Computed values

| compound | system | functional | ΔS(298 K, 1 bar) relative to separated reactants [J/(mol K)] | net charge of the first reactant fragment from Hirshfeld population analysis [e] |
|---|---|---|---|---|
| reactant complex of the gas-phase ligand exchange RuOF4 + SiH3N(CH3)2 → RuO(N(CH3)2)F3 + SiH3F | multiplicity = 1 | ωB97X-D3(BJ) | -187.5 | -0.20 |